[DFT-r2SCAN] chromium titanium nitride CrTiN2 in I4_1/amd, H_i: E_bind (single H interstitial) = -2.44 eV, excess volume of the cell with one added H atom over the pristine cell = 4.4 Å³, change in total cell magnetisation on addition of one hydrogen atom = -0.07 Bohr magnetons
[r2SCAN+D4] GeSi4As in R-3m: exfoliation energy per unit area = 34.8 meV/Å², exfoliation energy per unit area without the van der Waals term = 22.2 meV/Å²
[DFT-r2SCAN] zinc beryllium oxide ZnBe4O5 in I-4: ΔE_f = -2.65 eV per atom
[DFT-r2SCAN] zirconium molybdenum carbide ZrMoC2 in P6_3/mmc, (11-28) facet: E_surf = 2.76 J m-2
[DFT-r2SCAN] Pt3Ag5Ga in P-3m1: net magnetization = 0.00 μB per atom
[DFT-r2SCAN] tin niobium oxide Sn7Nb4O24 in P2/m: ΔE_f = -2.23 eV per atom
[DFT-HSE06] barium zirconium oxide Ba4ZrO6 in R-3c: calculated min. direct gap = 4.58 eV
[r2SCAN+rVV10] RbSi5P3 in Pmmn: net magnetization = 0.00 μB per atom